DFT results

Within HSE06 hybrid DFT, Ba2CoZnN2 (space group Pmmm) is found to have a calculated VBM–CBM gap of 0.00 eV. Within HSE06 hybrid DFT, WPtNi2Ge2 (space group P4mm) is found to have a calculated VBM–CBM gap of 0.00 eV. Zr5TaSiC3 (space group P3m1) (on the lattice of Ti5TaSiC3) was studied in GGA-PBEsol, where its calculated VBM–CBM gap equals 0.00 eV. Within r2SCAN+rVV10, Ta6Te3S (space group Amm2) is found to have a calculated VBM–CBM gap of 0.00 eV. Within HSE06 hybrid DFT, MnGe4Te5 (space group I4) (remark: not the ground state) is found to have a calculated VBM–CBM gap of 0.27 eV. Within HSE06 hybrid DFT, FeInF6 (space group R-3m) (remark: not the ground state; doubtful) is found to have a calculated VBM–CBM gap of 2.51 eV. Cu2InGaSe4 (space group I-4) was studied in DD-RSH-CAM, where its calculated VBM–CBM gap equals 2.54 eV. Within HSE06 hybrid DFT, Y3Sc2SiTe5 (space group C2/m) (+1.6% biaxial strain in the (010) plane) is found to have a calculated VBM–CBM gap of 0.00 eV.